Calculations on Ni4SiGeO8 (F-43m) (-4.5% isotropic strain within the (001) plane) with rigid-ion Morse (force field) yield an energy relative to the unstrained cell of 45.65 meV/atom and a mean in-plane stress, positive in tension of -18.14 GPa.

Calculations on Ge3Si11 (R3m) (uniaxially strained by -0.5% along [0001]) with SevenNet-l3i5 (machine-learned potential) yield an energy relative to the unstrained cell of 0.204 meV/atom and a uniaxial stress, positive in tension of -0.627 GPa.

Calculations on CeAgCuGe2 (I-4m2) (+1% isotropic strain within the (001) plane) with PET-OMat-S (machine-learned potential) yield an energy relative to the unstrained cell of 1.458 meV/atom and a mean in-plane stress, positive in tension of 1.244 GPa.

Calculations on AlCl3 (aluminium trichloride) (C2/m) (+1% isotropic strain within the (001) plane) with PBEsol+D3 yield an energy relative to the unstrained cell of 0.730 meV/atom and a mean in-plane stress, positive in tension of 0.974 GPa.

Calculations on Co2Ni2Al3 (R-3m) (+2.4% biaxial strain in the (0001) plane, other dimensions held) with GGA-PBEsol (remark: doubtful) yield an energy relative to the unstrained cell of 17.48 meV/atom.

Calculations on BaSr2Nb3O9 (P4/mmm) (-1.5% isotropic strain within the (001) plane) with PET-MAD-S 1.6 (machine-learned potential) yield an energy relative to the unstrained cell of 7.619 meV/atom and a mean in-plane stress, positive in tension of -6.322 GPa.

With GGA-PBE, we obtain for rutile GeO2 (P42/mnm) (-4.5% uniaxial strain along [001], other dimensions held) an energy relative to the unstrained cell of 35.03 meV/atom and a uniaxial stress, positive in tension of -27.01 GPa.

With PET-MAD-S 1.6 (machine-learned potential), we obtain for ZrTa2Mo3C6 (P2/m) (+2.4% isotropic strain within the (001) plane) an energy relative to the unstrained cell of 14.94 meV/atom and a mean in-plane stress, positive in tension of 9.501 GPa.